Sr2HfGeO6 [Fm-3m, #225] by GGA-PBEsol => calculated bandgap 4.56 eV
NbSi5C3Ge3 [P3m1, #156] by GGA-PBE => calculated bandgap 0.00 eV
InTaO4 [Cmmm, #65] by GW (G0W0 from PBE) => calculated bandgap 3.78 eV
ordered Na0.5Li0.5AlO2 [C2/m, #12] by GW (G0W0 from PBEsol) (remark: doubtful: the step to a band edge, which was taken from another method's bands, may not hold here) => calculated bandgap 8.42 eV
ordered SnS0.2SeTe0.8 [P3m1, #156] by optB86b-vdW => calculated bandgap 0.00 eV
TiVW2N2 [C2221, #20], (001) in-plane biaxial strain of -3% by revTPSS => calculated bandgap 0.00 eV
MgB2H8 [P-3m1, #164] by HSE => calculated bandgap 6.15 eV
HfTaTiVSi8 [Cm, #8], ε = +2% along [010], all other strain components zero by GGA-PBE => calculated bandgap 0.00 eV
inverse perovskite Ti3AlN by vdW-DF-cx => calculated bandgap 0.00 eV
ordered Ta0.5Nb0.5N [C2/m, #12] by revPBE => calculated bandgap 0.00 eV
Sn2GeSe6, two-dimensional structure, +6% equibiaxial in-plane strain by TPSS => calculated bandgap 0.78 eV
W2PtNi [Pmmm, #47] by revTPSS => calculated bandgap 0.00 eV